First-principles data

hybrid DFT (HSE06) gives an O vacancy with extra H near the In-terminated InAs(001)/Al2O3 interface (0.4 Å into the amorphous Al2O3 from interface 1, the upper cation-terminated (001) face of InAs against Al2O3) (remark: one site in one model; shallow levels aren't counted; the passivant doesn't stay bonded at the defect; includes a wider rearrangement of the stack; its depth differs with its charge) a stable charge state at the VBM of InAs of 3 e and a lowest-energy charge state with the Fermi level at the InAs CBM of 1 e.